DFT results

| Formula | Space group | System | Theory | Remark | Work function Φ [eV] |
|---|---|---|---|---|---|
| Mn3 Pd7(1 0 0) slab | C2/m, no. 12 | 13.6 Å thin film | DFT-HSE06 | not the ground state | 4.29 |
| Sc1 Zr8 | - | (10-10)-cut slab, thickness ≈ 7 Å, indexed as {11-20} in the underlying hexagonal cell, Ti substituted for the outermost Zr | mBEEF | doubtful | 3.89 |
| Mg5 Pd1(1 0 1) slab | P4/mmm, no. 123 | 12.4 Å thin film | SG4 | - | 3.53 |
| HfPtPd2 | I4/mmm | (100) surface, 7.9 Å film | BEEF-vdW | - | 4.57 |
| Hf2 Si1 Zn1(1 0 0) slab | P2_1/m, no. 11 | 9.9 Å thin film | BEEF-vdW | - | 4.55 |
| Ge3 U1(1 1 1) slab | Pm-3m, no. 221 | 4.8 Å thin film | r²SCAN+SOC | - | 3.93 |
| Zr2SSe2Te | Cm | sheet, 2 layers | TM | doubtful | 5.10 |
| Cu1 Mg1 Se4 Zn2(1 0 0) slab | I-42m, no. 121 | 8.4 Å thin film | r²SCAN+D3(BJ) | - | 3.81 |
| C5 Ta2 W1 Zr2(1 0 0) slab | C2/m, no. 12 | 13.8 Å thin film | DFT-r2SCAN | - | 4.26 |
| B4 Ba1 Pt4(0 0 1) slab | I4/m, no. 87 | 5.3 Å thin film | DFT-r2SCAN | - | 4.09 |
| LaAg2Zn | R-3m | (11-20) surface, 11.4 Å film | DFT-HSE06 | - | 3.53 |
| Co1 Mn2 V1(1 1 0) slab | Fm-3m, no. 225 | 4.0 Å thin film | DFT-r2SCAN | doubtful | 4.51 |
| Mn7 Zr6(10-11) slab | R-3m, no. 166 | 4.2 Å thin film | DFT-PBEsol | - | 3.41 |
| Cu8 Sb1(1 1 0) slab | I4/mmm, no. 139 | 11.0 Å thin film | DFT-r2SCAN | - | 4.56 |
| Hf1 Pd1 Ta1 Ti1(1 1 0) slab | P4mm, no. 99 | 6.8 Å thin film | DFT-r2SCAN | - | 4.22 |
| S1 Se3 Sn1 V1 | Pm, no. 6 | 2D slab, 2L | r²SCAN+D3(BJ) | doubtful | 5.83 |
| Ta1 Te3 | P2_1/m, no. 11 | 2D slab, 2L | DFT (LDA) | - | 4.60 |
| Ag1 Hf1 Zr2 | - | (110)-cut slab, t ≈ 9 Å, outermost Zr atoms replaced with Nb | DFT-r2SCAN | - | 3.85 |
| Ca1 Sc4 Zn5(1 1 0) slab | P4/mmm, no. 123 | 4.7 Å thin film | DFT-PBEsol | - | 3.46 |
| Ag5 Cu4(0 1 0) slab | Fmmm, no. 69 | 4.0 Å thin film | optPBE-vdW | doubtful | 4.71 |
| dihafnium silicide(10-10) slab | P-62m, no. 189 | 6.3 Å thin film | v2-sregTM | - | 4.07 |
| Mg1 Pd8(1 0 0) slab | I4/mmm, no. 139 | 8.3 Å thin film | r²SCAN+SOC | - | 4.58 |
| Co1 Pt2 W1(1 0 0) slab | I4/mmm, no. 139 | 5.7 Å thin film | HSE03 | - | 5.22 |
| Zr5C2N3 | I4/mmm | (110) surface, 6.9 Å film | DFT (LDA) | doubtful | 3.25 |
| Ca3 Ge2 In3 Ni1(10-10) slab | P-62m, no. 189 | 18.9 Å thin film | DFT (LDA) | - | 3.37 |
| F2 O1 Re1 | - | Mn_Re in a sheet, on 1 of 8 sublattice sites | DFT-HSE06 | doubtful | 7.58 |
| ScRh2Si2 | I4/mmm | (100) surface, 7.9 Å film | r²SCAN+rVV10 | - | 4.55 |
| B1 Pt2 Yb1(11-20) slab | P6_222, no. 180 | 3.6 Å thin film | DFT-HSE06 | - | 3.60 |
| Sn1 Zr2(1 0 1) slab | I4/mmm, no. 139 | 13.8 Å thin film | DFT-PBEsol | - | 3.22 |
| Ba1 Cd1 | - | (110)-cut slab, t ≈ 9 Å, outermost Ba atoms replaced with Ca | DFT (LDA) | - | 3.28 |
| HgI2 | - | neutral I vacancy (site 1 of 3) in a sheet, 24-atom cell | DFT-r2SCAN | doubtful | 4.37 |
| Ga1 In2 Te3(1 1 0) slab | I4/mmm, no. 139 | 9.1 Å thin film | DFT (LDA) | doubtful | 4.88 |